{"compound": "monoclinic CuIr2Mg", "space_group": "C2/m, monoclinic", "method": "r²SCAN", "Re(ε) at 633 nm": -6.1, "imaginary permittivity ε″ at 633 nm": 27}
{"compound": "monoclinic TaSe2", "space_group": "C2/m, monoclinic", "method": "r2SCAN+rVV10", "effective hole mass for density of states calculations [m0]": 1.8, "VB effective density of states at room temperature [per cm³]": 6e+19, "energy separation between the two highest valence bands [eV]": 1.15}
{"compound": "orthorhombic Al3Ag2NiZr2Sc", "space_group": "Amm2, orthorhombic", "method": "r²SCAN", "shortest Ni–Al bond length [Å]": 2.55, "shortest Ag–Al bond length [Å]": 2.65, "shortest Sc–Ni bond length [Å]": 2.67, "shortest Zr–Ni bond length [Å]": 2.67}
{"compound": "rhombohedral IrAc2K2O7", "space_group": "R-3c, rhombohedral", "method": "r2SCAN shifted to the HSE06 gap", "long-wavelength index of refraction": 2.22, "ε_∞": 4.94, "index of refraction n for 589 nm light": 2.74, "birefringence in the long-wavelength limit": 0.136, "refractive-index anisotropy at 589 nm": 0.621, "direct optical absorption onset E_onset at 1 μm⁻¹ [eV]": 2.06}
{"compound": "Rh2NbGe", "space_group": "I4/mmm", "method": "r²SCAN", "electric field gradient V_zz at Rh [×10²¹ V/m²]": 1.58, "asymmetry parameter η of the Rh EFG tensor": 0.00, "electric field gradient V_zz at Nb [×10²¹ V/m²]": 0.14, "asymmetry parameter η of the Nb EFG tensor": 0.00, "absolute value of eQV_zz/h at the niobium nucleus [MHz]": 1.08, "highest-frequency Nb NQR line [MHz]": 0.180}
{"compound": "Ir2FeGa", "space_group": "I4/mmm", "method": "r²SCAN", "resistivity–mean free path product along the worst axis [×10⁻¹⁶ Ω m²]": 19.3, "transport spin polarization [%]": 80}
{"compound": "orthorhombic CaB2S4", "space_group": "Cccm, orthorhombic", "method": "r²SCAN", "electron effective mass for density of states calculations [m0]": 0.60, "effective density of states in the conduction band at room temperature [per cm³]": 1.2e+19, "energy separation to the next conduction band [eV]": 0.83, "m_h [m0]": 0.67, "effective hole mass for density of states calculations [m0]": 1.5, "VB effective density of states at room temperature [per cm³]": 4.6e+19}
{"compound": "orthorhombic VFrTeO6", "space_group": "Imma, orthorhombic", "method": "r²SCAN", "m_e*[100] [m0]": 1.7, "m_e*[001] [m0]": 3.0, "electron effective mass along b [m0]": 5.4}